DFT results

[r2SCAN+D3(BJ)] AlSe (Cmcm): hole mass (harmonic mean over directions) = 0.495 m_e
[r2SCAN meta-GGA] Zr2GeSiO8 (P2/m): hole mass (harmonic mean over directions) = 1.761 m_e, highest zone-centre vibration of the computed cell = 866.1 cm⁻¹
[r2SCAN+D3(BJ)-ATM] Sr2YSbO6 (#148): hole mass (harmonic mean over directions) = 3.206 m_e
[r2SCAN meta-GGA] Y4Ag4Se3STe4 (#8): hole mass (harmonic mean over directions) = 0.812 m_e, energy of mixing from YAgSeTe and YAgSTe in the R-3m structure = 3.384 meV/atom
[mBEEF] Ga3AlBAs5 (#8): hole mass (harmonic mean over directions) = 0.169 m_e
[HSE06+D3(BJ)] Bi2I5Br (#1): hole mass (harmonic mean over directions) = 0.799 m_e, shear modulus (Hill average) = 8.06 GPa, Young's modulus (Hill average) = 20.42 GPa, highest zone-centre vibration of the computed cell = 150.0 cm⁻¹, energy of mixing from BiBr3 and BiI3 in the R-3 structure = 3.855 meV/atom, Poisson's ratio (Hill average) = 0.267
[BEEF-vdW] HfZrH4S4 (C2/m): hole mass (harmonic mean over directions) = 0.418 m_e, shear modulus (Hill average) = 10.81 GPa, Young's modulus (Hill average) = 26.91 GPa, highest zone-centre vibration of the computed cell = 4413 cm⁻¹, Poisson's ratio (Hill average) = 0.245
[DFT-LDA] K2CdSnS4 (#82): hole mass (harmonic mean over directions) = 0.812 m_e
[DFT-LDA] SnCdHg2S4 (#82): hole mass (harmonic mean over directions) = 0.928 m_e
[PBEsol+D3(BJ)] Mg2SeIBr (#12) (remark: doubtful): hole mass (harmonic mean over directions) = 0.526 m_e
[r2SCAN meta-GGA] Mg2MoWN4 (#12): hole mass (harmonic mean over directions) = 0.402 m_e, energy of mixing from MgMoN2 and MgWN2 in the P63/mmc structure = -3.562 meV/atom
[HSE06+D3] MgSn4ZnO6 (Cm), sheet, 2 layers (remark: doubtful): hole mass (harmonic mean over directions) = 1.468 m_e